First-principles data

| formula | system | functional | remark | result |
|---|---|---|---|---|
| gas-phase oxidative addition Pt(CH3)2(cod) + H2O → PtH(CH3)2(cod)(OH) | cod: 1,5-cyclooctadiene | transition-state theory with Eckart tunneling on ωB97M-V//ωB97X-D3(BJ) | this method missed its lab check on rates; may be far slower at low pressure | base-10 logarithm of the high-pressure-limit probability of reaction per collision at 100 °C -31.1; base-10 logarithm of the high-pressure-limit probability of reaction per collision at 200 °C -25.5; base-10 logarithm of the high-pressure-limit probability of reaction per collision at 300 °C -21.8; base-10 logarithm of the high-pressure-limit probability of reaction per collision at 400 °C -19.1 |
| pristine W(110) | reaction [C4H10O3Si]H* + MoCl5 → [C4H10O3Si]MoCl4* + HCl at a full inhibitor layer of butyltrihydroxysilane (bound by Si(nBu)(OH)3 → SiC4H11O3* + ½ H2; 5.4 per nm²), less one molecule per cell,, A = 1.48 nm², P = 10 Pa | transition-state theory on optB88-vdW//r2SCAN+rVV10 | not checked against measurements; an unconfirmed saddle; each molecule is taken to wait as the bound ion; the reference layer relaxed to a lower form; with estimated vibrations | log10 of the reactive sticking coefficient at 400 °C 0.0 |
| amorphous SiO2 with 4.1×10¹⁴ OH/cm² | reaction Ru(PhEt)(Et-chd) → Ru(PhEt)* + Et-chd (Ru(PhEt)(Et-chd) = (1-ethyl-1,4-cyclohexadiene)(ethylbenzene)ruthenium) at a full inhibitor layer of acetic acid (bound by AcOH + OH* → C2H3O2* + H2O; 3.4 per nm²), less one molecule per cell,, A = 1.45 nm², P = 10 Pa | transition-state theory on r2SCAN+rVV10 | not checked against measurements; from a constrained structure, not a true saddle; one patch of a glass that a learned potential made; the constraint may raise the top; the slab has a lower form; the true top may be higher; with estimated vibrations | log10 of the reactive sticking coefficient at 250 °C -23.1 |
| amorphous HfO2 with 6.7 OH per nm² | reaction O-H* + HfCp2Cl2 → O-Hf(C5H5)2Cl* + HCl (HfCp2Cl2 = dichlorobis(cyclopentadienyl)hafnium) at a full inhibitor layer of butanethiol (bound by BuSH + OH* → C4H9S* + H2O; 3.3 per nm²), less one molecule per cell,, 1.19 nm² cell, gas at 10 Pa | transition-state theory on ωB97M-V//r2SCAN+rVV10 | not checked against measurements; from a constrained structure, not a true saddle; one patch of a glass that a learned potential made; with estimated vibrations | log10 of the reactive sticking coefficient at 250 °C -0.2 |
| gas-phase reaction H2O + SiH(OSiH3)3 → H2 + Si(OH)(OSiH3)3 | second reactant: a molecular model of a hydride; surface modeled: silica | transition-state theory with Eckart tunneling on ωB97M-V//ωB97X-D3(BJ) | not checked against measurements | base-10 logarithm of the high-pressure-limit probability of reaction per collision at 100 °C -23.3; base-10 logarithm of the high-pressure-limit probability of reaction per collision at 200 °C -19.4; base-10 logarithm of the high-pressure-limit probability of reaction per collision at 300 °C -16.8; base-10 logarithm of the high-pressure-limit probability of reaction per collision at 400 °C -14.9 |
| the gas-phase reaction Mo(cyclo[CH2CHCHCHCHCHCH])(CO)2 + SiH3OH → MoH(cyclo[CH2CHCHCHCHCHCH])(OSiH3)(CO)2 | second reactant: a molecular model of a lone silanol, in its smallest model; surface modeled: silica | transition-state theory with Eckart tunneling on ωB97M-V//ωB97X-D3(BJ) | not checked against measurements | base-10 logarithm of the high-pressure-limit probability of reaction per collision at 100 °C -6.6; base-10 logarithm of the high-pressure-limit probability of reaction per collision at 200 °C -6.5; base-10 logarithm of the high-pressure-limit probability of reaction per collision at 300 °C -6.4; base-10 logarithm of the high-pressure-limit probability of reaction per collision at 400 °C -6.3 |
| pristine TiN(100) | reaction [C4H10O3P]* + Ru(tmm)(CO)3 → [C4H10O3P]Ru(tmm)(CO)2* + CO (Ru(tmm)(CO)3 = tricarbonyl(trimethylenemethane)ruthenium) at a full inhibitor layer of butylphosphonic acid (bound by BuPO3H2 → PC4H10O3* + ½ H2; 5.6 per nm²), A = 1.78 nm², P = 10 Pa | transition-state theory on optB88-vdW//r2SCAN+rVV10 | not checked against measurements; from a constrained structure, not a true saddle; with estimated vibrations | log10 of the reactive sticking coefficient at 250 °C -91.8 |
| a-Si3N4 with 4.3 NH2/nm² and 4.3 NH/nm² | reaction Mo(C6H6)2 → Mo(C6H6)* + C6H6, A = 1.16 nm², P = 10 Pa | transition-state theory on HSE06-D3(BJ)//r2SCAN+rVV10 | r2SCAN+rVV10 missed its lab check on sticking probabilities; a lower path may exist; a structure isn't fully relaxed; its edge-sharing tetrahedra may be unusually reactive; one patch of a glass that a learned potential made; the saddle may be that of another motion; the slab has a lower form | log10 of the reactive sticking coefficient at 250 °C -15.6 |
| gas-phase oxidative addition MoCp2 + SiH4 → MoH(SiH3)Cp2 | - | transition-state theory with Eckart tunneling on ωB97M-V//ωB97X-D3(BJ) | this method missed its lab check on rates; spin-contaminated; needs a change of spin, so may be far slower; may be far slower at low pressure | log10 of the per-collision reaction probability for the singlet pathway at 100 °C in the high-pressure limit -9.4; log10 of the per-collision reaction probability for the singlet pathway at 200 °C in the high-pressure limit -8.2; log10 of the per-collision reaction probability for the singlet pathway at 300 °C in the high-pressure limit -7.4; log10 of the per-collision reaction probability for the singlet pathway at 400 °C in the high-pressure limit -6.8 |
| gas-phase protolysis Ir(acac)(CO)2 + HCOOH → Ir(HCOO)(CO)2 + Hacac | Hacac: acetylacetone (enol), acac: acetylacetonate | transition-state theory with Eckart tunneling on ωB97M-V//ωB97X-D3(BJ) | this method missed its lab check on rates; a lower saddle may exist | base-10 logarithm of the high-pressure-limit probability of reaction per collision at 100 °C -9.5; base-10 logarithm of the high-pressure-limit probability of reaction per collision at 200 °C -8.6; base-10 logarithm of the high-pressure-limit probability of reaction per collision at 300 °C -8.0; base-10 logarithm of the high-pressure-limit probability of reaction per collision at 400 °C -7.5 |
| gas-phase ligand exchange Ir(acac)(CO)2 + AlH3 → IrH(CO)2 + AlH2(acac) | acac: acetylacetonate | transition-state theory with Eckart tunneling on ωB97M-V//ωB97X-D3(BJ) | not checked against measurements; in ωB97M-V at 300 °C it's limited by collisions, so only an upper bound; part of the path wasn't followed, so the barrier may be higher; overstated, as the saddle lies below the reactants | base-10 logarithm of the high-pressure-limit probability of reaction per collision at 100 °C 0.0; base-10 logarithm of the high-pressure-limit probability of reaction per collision at 200 °C 0.0; base-10 logarithm of the high-pressure-limit probability of reaction per collision at 300 °C -0.1; base-10 logarithm of the high-pressure-limit probability of reaction per collision at 400 °C -0.5 |
| hydroxylated m-ZrO2(-111) with 4.5 × 10¹⁴ bridging OH/cm² | reaction OH* + AcOH → OAc* + H2O (AcOH = acetic acid), A = 1.33 nm², P = 10 Pa | transition-state theory on rev-vdW-DF2//r2SCAN+rVV10 | this method missed its lab check on sticking probabilities; an upper limit; no saddle was found | log10 of the reactive sticking coefficient at 250 °C 0.0 |